Calculated properties

r2SCAN meta-GGA run on ordered Mg0.5Zn0.5O (Pmc21), sodium interstitial defect, an ordered alloy finished: distance from the Na atom to its nearest neighbour, O (charge +1) = 2.17 Å